Li$_{2}$Mg$_{5}$Ti$_{3}$O$_{5}$N$_{3}$F$_{2}$ (P4mm) was studied in r²SCAN+rVV10, where its volume equals 9.1 Å3/atom.

Within r2SCAN, InAlSe$_{3}$(001) surface (Cc) (remark: perhaps lowered by a distortion) is found to have a surface formation energy of 0.39 J m-2.

Within r2SCAN, FeCo$_{7}$ (Fm$\bar{3}$m) is found to have a magnetization M of 1.94 μB per atom.

Sc$_{13}$Ru$_{7}$IrPt$_{6}$Si (P1) was studied in r2SCAN, where its enthalpy of formation equals -0.98 eV atom⁻¹.

Within the study of a defect (r²SCAN, against HSE06's band edges, with one trapped carrier's self-interaction removed), a substitutional Na impurity at the Ca site in Ca$_{3}$CdO$_{4}$ (C2/m) is found to have a defect formation energy E$_{f}$ (E$_{F}$ at midgap, most favorable chemical potentials) of -0.50 eV.

Cu2ZnAl3PS5 (P-4) was studied in HSE06, where its calculated band gap equals 2.74 eV.

AgHg(BF$_{4}$)F$_{6}$ (R$\bar{3}$) was studied in r²SCAN+rVV10, where its enthalpy of formation equals -1.71 eV atom⁻¹.

Within r²SCAN+rVV10, MgZn2Be3Te6 (I-42d) is found to have a shear modulus μ of 29 GPa and a modulus of elasticity in tension of 73 GPa.

Within r2SCAN, Y$_{2}$HfO$_{5}$ (C2/c) is found to have a mass per unit volume of 6.65 g/cm3 and a cohesive energy E$_{c}$ of 7.40 eV atom⁻¹.

An interstitial H atom in Ni$_{3}$Ga$_{3}$Ge$_{4}$ (Im$\bar{3}$m) was studied in r2SCAN (remark: in a cell of 20 atoms), where its binding energy E$_{b}$ of one inserted H atom equals -0.96 eV and its effective volume of one added hydrogen atom equals 5.5 Å³.

Within r2SCAN, Rb3Y18Sn4Se17 (P1) is found to have a bulk modulus K of 59 GPa.

Re$_{23}$OsAl$_{24}$Si$_{24}$ (Amm2) was studied in r2SCAN, where its shear modulus μ equals 175 GPa and its modulus of elasticity in tension equals 416 GPa.